{"formula": "orthorhombic iridium platinum silicide (IrPtSi2)", "sg": "Pmc2_1, orthorhombic", "xc": "PET-OMAD-S (machine-learned potential)", "bulk modulus K [GPa]": 202}
{"formula": "orthorhombic In5Sb4Bi", "sg": "Imm2, orthorhombic", "xc": "PBEsol", "a-axis length [Å]": 4.658, "unit-cell edge length b [Å]": 23.20, "lattice parameter c [Å]": 6.536, "mass density [g/cm^3]": 5.973, "nearest-neighbor distance averaged over all atoms [Å]": 2.832, "minimum nearest-neighbour distance [Å]": 2.824}
{"formula": "monoclinic VW2SiGe5", "sg": "Cm, monoclinic", "xc": "PBEsol", "volume [A^3/atom]": 14}
{"formula": "trigonal FeMo2 intermetallic", "sg": "P-3m1, trigonal", "case": "(11-20) facet, 6.5 Å film", "xc": "PBEsol", "near-Fermi-level density of states (DOS, window half-width ≈ 0.2 eV) [states/eV per atom]": 1.017, "spin polarisation near the Fermi level [%]": -15.79, "maximum atom-resolved spin moment [Bohr magnetons]": 2.426}
{"formula": "LaAgF4", "sg": "R-3m", "case": "(11-20) surface, 4.1 Å film", "xc": "PBEsol+D3(BJ)", "surface formation energy [J/m^2]": 0.7}
{"formula": "monoclinic Bi4S3Te3", "sg": "Cm, monoclinic", "case": "isolated sheet, 1 layer", "xc": "optB86b-vdW", "remark": "doubtful", "ionization potential (IP) [eV]": 5.5}
{"formula": "monoclinic barium strontium indium oxide (BaSrIn2O5)", "sg": "Cc, monoclinic", "xc": "PBE", "a-axis length [Å]": 17.36, "unit-cell edge length b [Å]": 6.175, "lattice parameter c [Å]": 5.979}
{"formula": "hexagonal zirconium tantalum niobium nitride (Zr2TaNbN4)", "sg": "P-6m2, hexagonal", "xc": "PBE", "near-Fermi-level density of states (DOS, window half-width ≈ 0.4 eV) [states/eV per atom]": 0.381}
{"formula": "beta-MgCl2", "sg": "P-3m1", "case": "neutral Cl interstitial, under +1% of biaxial strain in the (0001) plane, 72-atom cell", "xc": "HSE06", "computed maximum bandgap in the neighbourhood of the Fermi energy [eV]": 4.760, "computed energy gap between occupied and unoccupied states [eV]": 1.295, "total magnetic moment per cell [Bohr magnetons]": 1, "maximum atom-resolved spin moment [Bohr magnetons]": 0.555, "lab value": "undoped MgCl2 (R-3m): band gap 9.2 eV"}
{"formula": "orthorhombic Ag2CuSn intermetallic", "sg": "Pmn2_1, orthorhombic", "case": "(100) facet, 9.2 Å film", "xc": "WC", "near-Fermi-level density of states (DOS, window half-width ≈ 0.2 eV) [states/eV per atom]": 0.248}
{"formula": "trigonal potassium rhodium fluoride (K2RhF6)", "sg": "P-3m1, trigonal", "case": "neutral K-site vacancy, 27-atom cell", "xc": "r²SCAN", "mean outward NN displacement Δr around the defect [Å]": 0.047, "maximum change in position of a host atom [Å]": 0.113}
{"formula": "hexagonal Cs2Mg2Br3I3", "sg": "P-6m2, hexagonal", "case": "neutral Mg-site vacancy, 30-atom cell, from the pure elements", "xc": "PBE+D3", "E_f [eV]": 4.9}
{"formula": "Cd2ZnSeTe2", "sg": "P3m1", "case": "(11-20) surface, 4.4 Å film", "xc": "HSE06@PBE", "computed minimum vertical band gap [eV]": 2.769}
{"formula": "rhombohedral indium gallium sulfide (InGaS2)", "sg": "R3m, rhombohedral", "xc": "HSE06@PBE", "computed energy band gap [eV]": 1.6}
{"formula": "orthorhombic TiGeO4", "sg": "Cmmm, orthorhombic", "case": "neutral O-site vacancy (next to 2 Ge and 1 Ti), 24-atom cell, from the pure elements", "xc": "SevenNet-l3i5 (machine-learned potential)", "E_f [eV]": 4.0}
{"formula": "willemite-II Si3N4", "case": "neutral N-site vacancy, 28-atom cell", "xc": "LDA", "total magnetic moment per cell [Bohr magnetons]": 1, "maximum atom-resolved spin moment [Bohr magnetons]": 0.198}
{"formula": "orthorhombic AlOCl", "sg": "Pmmn, orthorhombic", "case": "isolated sheet, 2 layers", "xc": "LDA", "cleavage energy E_cl [J/m^2]": 0.2}
{"formula": "InGaSe2", "sg": "P-3m1", "case": "sheet, 3 layers", "xc": "PBE+D3(BJ)", "nearest-neighbor distance averaged over all atoms [Å]": 2.572, "vertical distance between the top and bottom atoms [Å]": 21.54, "mean interlayer distance [Å]": 8.204}
{"formula": "SnGe2CSi8", "sg": "P1", "xc": "PET-OMAD-S (machine-learned potential)", "bulk modulus K [GPa]": 88}
{"formula": "Pb2ZrTiO6", "sg": "Pmm2", "case": "N substituting for O (next to 2 Ti), 1 in 24", "xc": "PBEsol", "a-axis length [Å]": 4.019, "unit-cell edge length b [Å]": 7.914, "lattice parameter c [Å]": 4.281, "average distance from the dopant site to its 2 nearest neighbors [Å]": 2.074, "volumetric strain based on volume per atom [%]": 0.215}
{"formula": "rhombohedral indium aluminum nitride (InAlN2)", "sg": "R-3m, rhombohedral", "case": "(10-10) facet, 4.5 Å film", "xc": "PBE", "nearest-neighbor distance averaged over all atoms [Å]": 1.971, "film thickness measured between the outermost atomic centers [Å]": 7.479, "minimum nearest-neighbour distance [Å]": 1.764}
{"formula": "antifluorite Rb2Se", "sg": "Fm-3m", "case": "(111) surface, 9.2 Å film", "xc": "PBE", "surface formation energy [J/m^2]": 0.1}
{"formula": "orthorhombic cobalt boride (CoB)", "sg": "Pnma, orthorhombic", "case": "(001) facet, 7.8 Å film", "xc": "PET-OMat-S (machine-learned potential)", "surface formation energy [J/m^2]": 2.9}
{"formula": "monoclinic barium strontium rhodium germanide (BaSrRh4Ge4)", "sg": "C2/m, monoclinic", "case": "(010) facet, 4.2 Å film", "xc": "PBEsol", "computed energy band gap [eV]": 0.0}
{"formula": "In4Se3", "sg": "Pnnm", "xc": "LDA", "volume [A^3/atom]": 26}
{"formula": "trigonal tantalum niobium carbide (Ta2NbC3)", "sg": "P-3m1, trigonal", "case": "neutral C-site vacancy (next to 6 Ta), 24-atom cell", "xc": "PBE", "mean outward NN displacement Δr around the defect [Å]": 0.029, "maximum change in position of a host atom [Å]": 0.036}
{"formula": "rhombohedral potassium lead phosphide (K2Pb3P)", "sg": "R-3m, rhombohedral", "xc": "PBEsol", "computed energy band gap [eV]": 0.0}
{"formula": "trigonal Se", "sg": "P3_121, trigonal", "case": "neutral Se self-interstitial, 27-atom cell", "xc": "PBEsol", "maximum change in position of a host atom [Å]": 1.146}
{"formula": "tetragonal NiAgCu2Al2 intermetallic", "sg": "P4mm, tetragonal", "case": "(110) facet, 6.4 Å film", "xc": "AM05", "computed energy band gap [eV]": 0.0}
{"formula": "monoclinic SiGe", "sg": "Cm, monoclinic", "case": "B at the Si position (site 2 of 6), 1 in 18", "xc": "LDA", "a-axis length [Å]": 14.39, "unit-cell edge length b [Å]": 3.844, "lattice parameter c [Å]": 9.213, "average distance from the dopant site to its 4 nearest neighbors [Å]": 2.079, "volumetric strain based on volume per atom [%]": -2.481}
{"formula": "monoclinic InAlPAs", "sg": "Pm, monoclinic", "case": "(010) facet, 18.4 Å film", "xc": "PBE0@PBE", "computed energy band gap [eV]": 2.2}
{"formula": "TaP", "sg": "I41md", "case": "(110) surface, 5.9 Å film", "xc": "LAK", "remark": "doubtful: the gap is so narrow that the bands may be crossed or inverted", "computed minimum vertical band gap [eV]": 0.140}